{"compound": "a-InGaZnO4 cooled at a rate of 270 × 10¹² K/s", "system": "In atom (bonded to 6 O; 3.94 Å from the defect) at an O vacancy (charge +2; the missing O was bonded to 1 In, 1 Ga and 1 Zn; nearest metals Zn at 2.0 Å, In at 2.3 Å, Ga at 2.5 Å, Zn at 3.1 Å and In at 3.3 Å)", "method": "DFT-r2SCAN", "remark": "not checked against measurements; a learned potential made the glass; without the cell's charged background, about 0.2 eV higher per unit of positive charge; with the core hole its sign may differ", "In 1s binding energy shift without final-state effects, relative to the In average in the defect-free film [eV]": 0.15, "change in the atom's initial-state In 1s binding energy on introducing the defect [eV]": 0.05}